Formula	Symmetry	System	Theory	Remark	Result
sapphire (aluminum oxide)	-	Au-on-Al substitution, net spin 1 μB at charge -1 and 0 μB at charge -2	DFT-r2SCAN	such energies were too low in their lab check	vertical emission energy if radiative (electron capture at charge -1) 2.04 eV; vertical photoionization energy (electron release from charge -2) 5.09 eV; vertical emission energy if radiative (hole capture at charge -2) 2.06 eV; vertical photoionization energy (hole release from charge -1) 5.11 eV
gas-phase ligand exchange InCl3 + Si(CH3)3(N(CH3)2) → In(N(CH3)2)Cl2 + SiCl(CH3)3	-	-	r2SCAN-D4//ωB97X-D3(BJ)	not checked against measurements	reaction enthalpy at 298 K 28.2 kJ/mol
Zn in the Σ19 (331)[1$\bar{1}$0] symmetrical tilt grain boundary of fcc Cu	-	substituting for Cu, 3.59 solute atoms per nm²	DFT-r2SCAN	-	shortest Zn-Zn distance 2.53 Å; shortest Zn-Cu distance 2.58 Å; Bader charge of the Zn solute 0.21 e; expansion normal to the boundary, relative to the clean one 0.06 Å
HfO2	Pca21	polar orthorhombic structure, axes b < c < a, in shear on (001) along [100], other stresses relaxed	DFT-PBEsol	-	true shear stress (at 8.3% shear strain) 6.19 GPa; true shear stress (at 8.8% shear strain) 5.44 GPa
SiO2 on Si(001)	-	Si atom (bonded to 3 Si at 2.35 to 2.45 Å; 0.0 Å from the defect's centre; 0.5 Å into the Si from the interface) at a Si dangling bond (backed by three Si) (charge -1; 0.5 Å into the Si from the interface) in a stack	PBEsol ΔSCF on HSE06 geometries	atoms' shifts narrowly missed their lab check; one small model of the interface; the frozen core made Si's shifts 12% too large in test molecules	core-level Si 2p binding-energy shift (relative to the mean line inside the Si without the defect) -1.23 eV; initial-state part of the Si 2p shift (relative to the mean line inside the Si without the defect) -1.17 eV; final-state (screening) part of the Si 2p shift (relative to the mean line inside the Si without the defect) -0.06 eV
clean Ru(0001) + 5.3 O/nm²	-	recoil ejection of O from the surface, kick along the outward normal to the O atom, which has 3 O-Ru bonds to the surface and is outermost, 0.76 nm² cell at 0 K, one trajectory after a recoil of 5.67 eV	r2SCAN molecular dynamics	-	greatest force pulling the O back 4.77 eV/Å; rise of the O at the greatest force 0.71 Å; angle of its flight from the normal (as the O comes clear) 2 degrees; kinetic energy of its lateral motion (as the O comes clear) 0.00 eV; kinetic energy of the slab (as the O comes clear) 0.12 eV; largest displacement in the slab (as the O comes clear) 0.12 Å
CH$_{3}$C(CH)(O)O* + O* -> CH$_{3}$C(C)(O)O* + OH* on Ir (100)	-	-	r2SCAN+rVV10//rev-vdW-DF2	not checked against measurements	reaction energy (each species adsorbed separately) 0.05 eV
gas-phase protonolysis TS for RuCl₂(CO)₃ + N₂H₄ → Ru(NH₂NH)Cl(CO)₃ + HCl	-	singlet path, step 2 of 2	ωB97X-D3(BJ)	-	magnitude of the imaginary frequency 230 cm-1; total Hirshfeld charge on the first reactant's atoms -0.11 e